Computed values

At the DFT-PBEsol level, MnP-type WP (#62) shows a formation enthalpy of -0.47 eV/atom.
At the vdW-DF-cx level, Ca<sub>2</sub>LaIr (#63) shows a formation enthalpy of -0.37 eV/atom.
At the DFT-r2SCAN level, Cs<sub>3</sub>Au<sub>7</sub> (#65) shows a formation enthalpy of -0.31 eV/atom.
According to HSEsol, GaAl<sub>3</sub>As<sub>4</sub> (#215) has a formation enthalpy of -0.56 eV/atom.